Simulation summary

anti-Ruddlesden-Popper Ca4P2O, under biaxial strain of +0.75% in the (110) plane / LDA / (110) out-of-plane strain -0.459 %
CdSbTe3 (C2/m, monoclinic) / RPBE+D3 (remark: doubtful) / density of states N(E) averaged over approximately E_F ± 0.2 eV 0.162 states/eV per atom
CaHfNi10 (P6/mmm, hexagonal) / PET-OMat-S (machine-learned potential) / V/N 13 Å³/atom
KCaHfNbO6 (F-43m, cubic) / PBEsol / a 8.061 Å / volumetric mass density 5.663 g/cm³ / mean distance to the closest neighbouring atom 2.158 Å
GaInNAs (P3m1, trigonal) / PBE / bulk modulus B_0 80 GPa
GeSi4C5 (R3m, rhombohedral) / PBE / electron effective mass m* 0.33 m0
HfZr2CN2 (P3m1, trigonal), under biaxial strain of -2% in the (11-20) plane / PBE / density of states N(E) averaged over approximately E_F ± 0.2 eV 0.284 states/eV per atom / total energy per atom referenced to zero strain 16.57 meV/atom / mean in-plane normal stress in the tension-positive convention -11.04 GPa
Al2BN3, sheet, +1% biaxial strain in its plane / PET-MAD-S 1.6 (machine-learned potential) / wavenumber of the lowest-lying optical phonon at the Brillouin zone centre (negative if imaginary) 179.3 cm⁻¹
Zr3TaSi8 (C222, orthorhombic) / PBE / density of states N(E) averaged over approximately E_F ± 0.4 eV 0.254 states/eV per atom
TaWTe3S, nanosheet / PBEsol / WF 5.0 eV
LuH3O3 (P6_3, hexagonal), ε_biax = +3% in the (11-20) plane, all other strains zero / PBE (remark: doubtful: a control may not isolate what it is meant to, or may not be quite as described) / theoretical bandgap 3.9 eV
Mo3S5Te, nanosheet / PBE / directional harmonic mean hole mass ⟨1/m_h*⟩⁻¹ 0.677 m0
GeSi3 (Imm2) / PBE0@PBE / theoretical bandgap 1.5 eV
2H delafossite CuGaO2 / r²SCAN+D3(BJ) / static dielectric constant κ 10
Ti2CO (R-3m, rhombohedral), under biaxial strain of -2% in the (11-20) plane / PBEsol / V/N 10 Å³/atom
CeCuGeH (P-3m1, trigonal) / r2SCAN / V/N 15 Å³/atom
Co2PtGe (Fm-3m) / PBEsol (remark: without LO-TO splitting) / ω_max(Γ) 218 cm⁻¹
Y2Al3BN6 (Cm) / HSEsol / theoretical E_g (direct) 3.409 eV
Zn2SSe (R3m, rhombohedral) / Stillinger-Weber (force field) / V/N 21 Å³/atom
HgZn3S2Se2 (Amm2, orthorhombic) / GLLB-SC / electron effective mass m* 0.12 m0
In3NPAs (P3m1, trigonal) / revTPSS / density of states N(E) averaged over approximately E_F ± 0.2 eV 0.118 states/eV per atom
CuSbF4 (Cmmm), at 3 GPa / PBEsol (remark: doubtful) / lattice parameter b 6.833 Å / lattice constant c 3.624 Å / mean distance to the closest neighbouring atom 2.086 Å / smallest first-neighbour distance of copper 2.042 Å / distance from copper to the furthest atom in its first coordination sphere 2.227 Å
Zr2Ni2ZnGe (Amm2, orthorhombic), [010] axis strained uniaxially by +1% / PBE / net spin moment 0.1 Bohr magnetons per atom
GaAlN2 (P3m1, trigonal) / r2SCAN (remark: doubtful: it includes the strain energy of another functional's geometry) / ΔE (vs. Cm phase) 3.21 meV/atom
WTiO4 (Pmn2_1, orthorhombic) / r2SCAN / V/N 11 Å³/atom
Nb3AsP2 (Cm), Cm order with 25% unlike pairs / LDA / theoretical bandgap 0.0 eV
GeSiO4 (P21212) / B3LYP / theoretical bandgap 5.0 eV
LiLaTi2O6 (I-42m, tetragonal), at 3 GPa / PBE / volume change -1.812 %
HfZr3N4 (Cmmm, orthorhombic) / vdW-DF-C09 (remark: without LO-TO splitting) / ω_max(Γ) 518 cm⁻¹
Sc2InAlN4 (C2/m, monoclinic) / PBE (remark: doubtful) / electron effective mass m* 0.64 m0
GeSi5N8 (I-4, tetragonal), under biaxial strain of +0.8% in the (001) plane / PET-OMat-S+D3(BJ) (machine-learned potential) / total energy per atom referenced to zero strain 1.399 meV/atom / mean in-plane normal stress in the tension-positive convention 2.836 GPa
MgGe2PbO5 (P3m1, trigonal) / SevenNet-l3i5 (machine-learned potential) (remark: doubtful: it includes the strain energy of another functional's geometry) / formation enthalpy -1.1 eV per atom